First-principles data

Compound	Symmetry	Case	Functional	Remark	Result
PbSi4C4Sn	P3m1	-	PET-MAD-S 1.6 (machine-learned potential)	-	ΔH$_{f}$ 0.3 eV/atom
ordered Cd$_{0.25}$Hg$_{0.25}$Zn$_{0.5}$S	No. 156	+3% biaxial strain in the (0001) plane, other dimensions held	r²SCAN	-	average distance from each atom to its closest neighbor 2.437 Å; shortest center-to-vertex distance in the Cd coordination polyhedron 2.546 Å; distance from cadmium to the furthest atom in its first coordination sphere 2.576 Å
CoVSi$_{2}$	No. 123	-	LDA	-	N(E) within ~0.2 eV of E$_{F}$ 0.875 states/eV per atom; average Fermi velocity 1.962 10⁵ m/s
ordered PbTe$_{0.75}$Se$_{0.25}$	No. 215	-	r²SCAN+D3(BJ)	doubtful: it includes the strain energy of another functional's geometry	ΔH$_{f}$ -0.3 eV/atom
Dy$_{2}$SmMn$_{2}$Ge$_{2}$	No. 57	-	PBE	-	atomic volume 21 Å3/atom
ordered K$_{0.5}$Na$_{0.5}$Pt$_{2}$Se$_{1.5}$S$_{1.5}$	No. 8	+1.6% biaxial strain in the (001) plane	r²SCAN	-	calculated minimum direct band gap 1.089 eV
Mg3Al	P63/mmc	-	MS2	doubtful: it includes the strain energy of another functional's geometry	ΔH$_{f}$ 0.0 eV/atom
HfSnGe$_{2}$O$_{8}$	No. 82	-	MACE-MPA-0+D3(BJ) (machine-learned potential)	-	bulk modulus B 208 GPa